DFT results

When Ta6Te [C2/c] is calculated with LDA (remark: doubtful: it includes the strain energy of another functional's geometry), the E_f is 0.20 eV per atom. When an isolated sheet of S2Sb2Se (-1.5% in-plane biaxial strain) is calculated with r²SCAN, the EA is 4.07 eV. We ran HSE06+D3(BJ) on C14H14N4Se6 [P-1] and found that its E_f is 0.09 eV per atom. When CSn [P6_3mc] (-0.8% strain applied along the [11-20] axis) is calculated with r²SCAN, the lattice constant a is 3.568 Å, the lattice constant c is 11.68 Å, the density is 6.779 g cm⁻³, the mean distance to the closest neighbouring atom is 2.179 Å, the minimum first-shell coordination distance d_min of Sn is 2.178 Å and the longest Sn bond length in the first coordination shell is 2.191 Å. When C [Fd-3m] is calculated with GFN1-xTB (tight binding), the calculated min. direct gap is 6.040 eV. In the lab, C (Fd-3m) shows a smallest direct gap of 7.3 eV (diamond). When CCl3F3Ge [C2/m] (+3% strain applied along the [100] axis) is calculated with GW (G0W0 from r2SCAN), the calculated band gap is 8.81 eV. When CoRh3S4Sb4 [R3] is calculated with LC-ωPBE, the calculated band gap is 5.75 eV. We ran optB86b-vdW+U+SOC on CoGe3La [I4mm] and found that its mean density of states in a window of roughly ±0.2 eV centred on EF is 0.371 states/eV per atom. We ran HSE06 on CCuY [P4_2/mmc] and found that its lowest optical-branch frequency at the BZ center (negative for an imaginary mode) is 84.82 1/cm. When K2TaAlO6 [Fm-3m] is calculated with WC, the mean density of states in a window of roughly ±0.2 eV centred on EF is 0.605 states/eV per atom. When GaNi2Ti [P4/mmm] ((001)-plane biaxial strain: -0.8%) is calculated with HSE06, the mean density of states in a window of roughly ±0.2 eV centred on EF is 0.517 states/eV per atom and the mean carrier speed at the Fermi energy is 3.909 10⁵ m/s. When CdLaPS [R-3m] (applied [0001]–[1-100] shear of +3.6%) is calculated with optB88-vdW, the hole conductivity effective mass (directional harmonic mean) is 0.683 m_e.